Simulation summary

| Formula | Space group | Method | Remark | Formation energy referenced to the Ibam phases of SiS2 and SiTe2 [meV/atom] |
|---|---|---|---|---|
| SiTeS | Ima2 | PET-OMat-S+D3(BJ) (machine-learned potential) | doubtful: the cell and its end members may not have kept one structure | 40.00 |